| crystal | symmetry | system | theory | remark | defect formation energy [eV] |
|---|---|---|---|---|---|
| Sc3PtC | Imma, orthorhombic | neutral C vacancy (VC), 30-atom supercell, referenced to the pure elements | hybrid DFT (HSE06) | doubtful: it includes the strain energy of another functional's geometry | 1.06 |
| NiAgAl3 | P3m1, trigonal | neutral Ag vacancy (VAg), 45-atom supercell, referenced to the pure elements | hybrid DFT (HSE06) | doubtful: it includes the strain energy of another functional's geometry | 0.46 |
| ScAgGa | P-6m2 | neutral H interstitial, 36-atom cell, from the pure elements | r2SCAN-L | doubtful: it includes the strain energy of another functional's geometry | 0.10 |
| Ga4Al3As7 | C2, monoclinic | neutral As vacancy (VAs) (site 4 of 4), 56-atom supercell, referenced to the pure elements | r2SCAN+rVV10 | doubtful: it includes the strain energy of another functional's geometry | 4.24 |
| WTi8CrC10 | C2/m, monoclinic | neutral W-on-Ti antisite defect (WTi) (site 2 of 4), 40-atom supercell, referenced to the pure elements | hybrid DFT (HSE06) | doubtful: it includes the strain energy of another functional's geometry | 1.46 |
| MgLa2Ni3Sb4 | P-4m2, tetragonal | neutral Sb vacancy (VSb) (site 1 of 3), 30-atom supercell, referenced to the pure elements | DFT (PBEsol) | - | 1.61 |
| Sr2Au3Ga | Pmm2, orthorhombic | neutral Au-on-Ga antisite defect (AuGa), 24-atom supercell, referenced to the pure elements | PET-OMAD-S (machine-learned potential) | - | -0.02 |
| AuNiBi | F-43m, cubic | neutral Bi vacancy (VBi), 24-atom supercell, referenced to the pure elements | DFT (r2SCAN) | - | 2.42 |